{"formula": "Nd2NiGeO6", "sg": "No. 14", "xc": "r2SCAN meta-GGA", "incompressibility [GPa]": 177}